DFT results

antipolar orthorhombic (Pbca) HfO₂ doped with 3.12 cat.% Sr, charge-compensated by oxygen vacancies on 1.56% of the O sites, epitaxially strained to the (111) plane of the polar phase at -3% biaxial strain, in its own lowest-energy orientation, single Hf₃₁SrO₆₃ SQS by HSE06 on r2SCAN+rVV10 geometries (remark: not checked against measurements) -> energy of the highest filled state with respect to the polar Pca2_1 film's, with the anions as the alignment reference -0.08 eV, CBM relative to the polar Pca21 film's CBM, anion-aligned 0.36 eV
polar orthorhombic (Pca21) Hf0.5Zr0.5O2, clamped to the polar phase's (111) plane at +1% biaxial strain, in its own lowest orientation, one quasi-random Hf16Zr16O64 cell by HSE06 on r2SCAN+rVV10 geometries (remark: not checked against measurements) -> energy of the highest filled state with respect to the polar Pca2_1 film's, with the anions as the alignment reference 0.00 eV, CBM relative to the polar Pca21 film's CBM, anion-aligned 0.00 eV
Hf₀.₅Zr₀.₅O₂:Sc (Pca2₁, 6.25% cation-site substitution, 1.56% of O sites vacant for charge balance), epitaxially strained to the (001) plane of the polar phase at -1% biaxial strain, in its own lowest-energy orientation, single Hf₁₅Zr₁₅Sc₂O₆₃ SQS by HSE06 on r2SCAN+rVV10 geometries (remark: not checked against measurements) -> energy of the highest filled state with respect to the polar Pca2_1 film's, with the anions as the alignment reference 0.00 eV, CBM relative to the polar Pca21 film's CBM, anion-aligned 0.00 eV
tetragonal (P42/nmc) Hf0.5Zr0.5O2 with Ti on 6.25% of the cation sites, clamped to the polar phase's (001) plane at -3% biaxial strain, in its own lowest orientation, one quasi-random Hf15Zr15Ti2O64 cell by HSE06 on r2SCAN+rVV10 geometries (remark: not checked against measurements) -> energy of the highest filled state with respect to the polar Pca2_1 film's, with the anions as the alignment reference -0.14 eV, CBM relative to the polar Pca21 film's CBM, anion-aligned 0.32 eV